| Compound | Case | Method | Remark | Result |
|---|---|---|---|---|
| bare Ru(0001) | band of the Ru-F stretch of F bonded to Ru and W (mixed with the Ru-W stretch of W bonded to four F and three Ru; one mode per cell) at the reacting site before the step WF4* → WF3* + F* (earlier: WF6 dissociates at its bond to F, then the fragment gives F to the face), 1.0 nm² cell | rev-vdW-DF2 | not checked against measurements | infrared intensity I⊥ (per cell, field perpendicular to the surface plane) 6.6 km/mol |
| AlN | defect pair of B on the Al site and Mg on the Al site (BAl–MgAl), charge 0, Cs symmetry, local vibrational mode: the highest of 3, mainly a stretch of N-B | DFT-r2SCAN | - | change in harmonic wavenumber when the defect's boron-11 atom is replaced by boron-10 32.2 cm⁻¹; Δω_harm (¹⁴N → ¹⁵N at an N site 1.47 Å from the defect B) -10.5 cm⁻¹ |
| polar orthorhombic Hf0.5Zr0.5O2 (space group 29) with cation-site Ba at 6.25% and compensating O vacancies on 3.12% of the O sublattice | (001) thin film, 0% epitaxial strain, one Hf15Zr15Ba2O62 SQS supercell, lowest unconstrained path found for ferroelectric switching of 32 f.u. | r2SCAN+rVV10 | - | volume per cation at the transition state 34.03 Å3; computed bandgap (at the transition state) 4.34 eV |
| GaAs | defect pair of N on the As site and Se on the As site (NAs–SeAs), charge 0, spin 1/2, about Cs symmetry, nucleus: Se with 4 Ga at 2.53 to 2.70 Å, part of the defect, 2.7 Å from the atom with the most spin | DFT-HSE06 | this charge is never the stable one; the cell is far too small for this state; rough, as it's sensitive to the k-mesh; the isotropic part lacks core polarization; in a test radical the isotropic part was over 25% off the all-electron value | isotropic ⁷⁷Se hyperfine coupling constant 67.6 MHz; ⁷⁷Se anisotropic HFCC A_dip (A∥ = A_iso + 2A_dip) 5.61 MHz |